DFT-r2SCAN gives orthorhombic Zr$_2$HfGeO$_8$ [Cmm2] (on the lattice of HfTi2GeO8) a lowest optical phonon at the zone centre (negative if imaginary) of -120.7 cm⁻¹, a mean electronic relative permittivity of 4.452 and a long-wavelength refractive index (mean over directions) of 2.110.
DFT-HSE06 gives cubic CoPtGe (cobalt platinum germanide) [F$\bar{4}$3m] (remark: doubtful: a missing or small moment may come from starting with too little spin, or none) a density of states within about 0.2 eV of the Fermi level of 0.332 states/eV per atom and a mean Fermi velocity of 8.687 10⁵ m/s.
DFT-PBEsol predicts that rhombohedral La$_2$O$_3$ (lanthanum sesquioxide) [R$\bar{3}$] has a formation energy of -3.39 eV per atom. In the lab, La2O3 (A-type, P-3m1) shows a formation enthalpy of -3.7181 eV/atom (298 K).
DFT (LDA) gives tetragonal ordered In$_{0.2}$Al$_{0.8}$P [I$\bar{4}$] a hole mass (harmonic mean over directions) of 0.316 m_e, a shear modulus (Hill average) of 45.94 GPa, a Young's modulus (Hill average) of 116.8 GPa, an elastic constant C11 of 136.8 GPa and an elastic constant C12 of 53.97 GPa.
AM05 predicts that rhombohedral InGa$_3$Al$_3$As$_7$ (indium gallium aluminum arsenide) [R3m] (remark: doubtful: it includes the strain energy of another functional's geometry) has a formation energy of -0.33 eV per atom.
BEEF-vdW gives Sr6AlFeO2 [Fm-3m] (-1.5% uniaxial strain along [111], other dimensions held) (remark: doubtful) an energy relative to the unstrained cell of 1.510 meV/atom and a uniaxial stress, positive in tension of -1.139 GPa.
DFT-PBEsol gives CsPbCl3 [Pm-3m] (on the lattice of CsYbCl3) (remark: doubtful) a mean distance to the nearest neighbour of 2.865 Å and a mean distance from the Pb site to its 6 nearest neighbours of 2.646 Å.
PET-MAD-S 1.6 (machine-learned potential) predicts that tetragonal ordered In$_{0.25}$Ga$_{0.75}$P$_{0.5}$Sb$_{0.5}$ [P$\bar{4}$m2] (-2% biaxial strain in the (001) plane) has a volume of 25.3 Å³ per atom.